YPdGe (space group No. 44) | r²SCAN | heat of formation: -1.1 eV/atom